First-principles data

formula	case	method	remark	band position (harmonic approximation) [cm-1]	ω$_{harm}$ (D in place of H) [cm-1]
alpha-cristobalite SiO$_2$ (101) surface carrying 4.9 × 10¹⁴ single silanols/cm²	band of the Mo-O stretch of OH bonded to Mo (one mode per cell) at the reacting site before the step O-MoCl3(OH)* + H2O → O-MoCl2(OH)2* + HCl (earlier: MoCl5 binds at O-H and loses Cl as HCl, then H2O replaces the grafted group's Cl with OH, releasing HCl), A$_{cell}$ = 1.6 nm²	r2SCAN+rVV10	such values missed their lab check in r2SCAN+rVV10; less sure, as it couples to atoms that were held	728	713